First-principles data

| Compound | Symmetry | Case | Method | Closest beryllium–oxygen distance, charge state +2 [angstrom] | Displacement of Be from the lattice site in charge state +2 [angstrom] | Closest beryllium–oxygen distance, charge state +1 [angstrom] | Displacement of Be from the lattice site in charge state +1 [angstrom] | Closest beryllium–oxygen distance, charge state -2 [angstrom] | Displacement of Be from the lattice site in charge state -2 [angstrom] |
|---|---|---|---|---|---|---|---|---|---|
| rutile TiO2 | P42/mnm | Be at the Ti position (Be_{Ti}) | DD-RSH-CAM | 1.60 | 0.86 | 1.62 | 0.85 | 1.56 | 1.11 |